Simulation summary

[DFT-LDA] PtSe2, nanosheet, bilayer, parallel stacking, Se above subsurface Se: bilayer E_bind per unit area = 0.345 J m-2
[r²SCAN] Zn2HgCdS2Se2 (space group P3m1), superlattice with 2/2 periodicity: volume = 24.2 Å³/atom
[r²SCAN] Mg2Cu2SnSb (space group Pmn21), 2 + 2 superlattice: volume = 19.6 Å³/atom
[SevenNet-0 (machine-learned potential)] Sn2Zr2S4SeTe3 (space group Cm), superlattice with 1/1 periodicity: Debye temperature from elastic constants = 149.4 K
[GGA-PBEsol] TiPtSiGe (space group Pm), 1 + 1 superlattice: volume = 15.7 Å³/atom
[rev-vdW-DF2] GeC, sheet, two layers, parallel, C over C: cell length a = 3.228 Å, mean nearest-neighbour (NN) spacing = 1.864 Å, thickness d from the bottommost to the topmost atom = 4.132 Å, interlayer separation d (center to center) = 4.122 Å
[revTPSS] W6MoTa (space group R-3m), superlattice with 2/2 periodicity (remark: doubtful: it includes the strain energy of another functional's geometry): formation energy from the elements = -0.05 eV per atom
[PET-OMat-S (machine-learned potential)] EuSrAg2As2 (space group P-3m1): formation energy from the elements = -0.79 eV per atom
[HSE06@PBE] cubic perovskite MgAgF3 (space group Pm-3m): theoretical band gap = 4.08 eV
[PBE+D3] Zn4TeSSe2 (space group P3m1), superlattice with 2/2 periodicity: effective mass of electrons = 0.11 m₀
[Stillinger-Weber (force field)] Hg4S3Se (space group Amm2): volume = 25.8 Å³/atom
[rev-vdW-DF2] Si3H, sheet, two layers, parallel, H over Si: theoretical minimum direct band gap = 1.390 eV
[PBE0@PBE] TaAgO3 (space group R-3c): theoretical band gap = 4.56 eV
[WC] PtNiPdFe (space group P4/mmm), superlattice with 1/1 periodicity: net spin moment = 1.14 Bohr magnetons per atom
[DFT-LDA] Al2TeSe, sheet: theoretical band gap = 1.48 eV
[r²SCAN] V2WTiO8 (space group P2), superlattice with 2/2 periodicity: average distance from Ti to its 6 nearest neighbors = 1.976 Å, average distance from W to its 6 nearest neighbors = 1.939 Å